Pt2Ni3Al5 (P4/mmm) by mBEEF => mean density of states in a window of roughly ±0.2 eV centred on E_F 0.374 states/eV per atom